Crystal, Space group, System, Theory, Remark, Result
VNb₂TaO₈, "Imm2, orthorhombic", -, r²SCAN, not the ground state, formation energy -2.8 eV/atom
D022 Pd₃In, -, "substitutional Ag on the Pd site (site 1 of 2), 1 of 24 replaced", GGA-PBEsol, -, substitution energy 0.2 eV
LaSc₂Al₂(100) surface, "P4/mbm, tetragonal", film thickness 17.0 Å, GAM, -, work function 3.8 eV
NaClF₂, "R3̄m, rhombohedral", -, GGA-PBEsol, -, volume 17 Å³/atom
Mg4Au3Bi, R-3m, "neutral Au vacancy (7-fold site), 32-atom cell", HSE, -, density of states within about 0.4 eV of the Fermi level 0.239 states/eV per atom
BaRuIrGe₂(100) surface, "I4̄m2, tetragonal", film thickness 8.5 Å, HISS, -, electron affinity 3.7 eV
ZrSHBr, -, isolated sheet, HISS, doubtful, electron affinity 4.3 eV
CaOCl, C2/m, "sheet, 1 layer", HISS, -, electron affinity 2.9 eV